DD-RSH-CAM run on Ge4SeS3 [P-1], B on S's site, an ordered alloy, on the 2i site with 3 Ge neighbours at a mean 2.43 Å (remark: this charge state isn't settled) finished: closest boron–germanium distance, charge state -1 = 2.09 angstrom, off-center displacement of B (charge state -1) = 0.26 angstrom, closest boron–germanium distance, charge state -3 = 2.10 angstrom, off-center displacement of B (charge state -3) = 0.19 angstrom